{"compound": "InGaZnO4 in the amorphous phase", "system": "In atom (neighbours O at 2.01, 2.03, 2.12 and 2.12 Å; nearest metal In at 3.02 Å; 2.21 Å from the defect) at an O vacancy (charge +1; the missing O was bonded to 2 In and 1 Ga; nearest metals In at 2.1 Å, In at 2.2 Å, Ga at 3.0 Å, In at 3.2 Å and Ga at 3.5 Å)", "method": "r2SCAN", "remark": "not checked against measurements; a learned potential made the glass; it may ionize in a larger cell; this method's Ga and In couplings were 30 to 70% too small in two measured radicals; the isotropic part lacks core polarization; this form is never the stable one in HSE06", "isotropic ¹¹⁵In hyperfine coupling [MHz]": 444, "principal ¹¹⁵In hyperfine value (smallest in size) [MHz]": 426, "principal ¹¹⁵In hyperfine value (middle in size) [MHz]": 428, "principal ¹¹⁵In hyperfine value (largest in size) [MHz]": 480}